The reaction Hf(NMe2)4* → Hf vacancy + Hf(NMe2)4(g) at a top Hf atom (originally bonded to 6 F; already out on the surface, 6.3 Å from its lattice site) on fluorinated monoclinic HfO2(-111), with 18.3 F per nm² (in a rebuilt form of the surface, 1.31 nm² cell) was studied in ωB97M-V//r2SCAN+rVV10 (remark: not checked against measurements; includes a rearrangement of the surface; the surface has many rebuilt forms, and lower ones may exist; the surface is metastable, as it has a lower form), where its etch product desorption energy equals 3.60 eV.